First-principles data

According to r²SCAN, TaNb2Zn (space group P4/mmm) has a first-neighbor distance r(Nb–Zn) of 2.80 Å and a first-neighbor distance r(Ta–Nb) of 2.83 Å.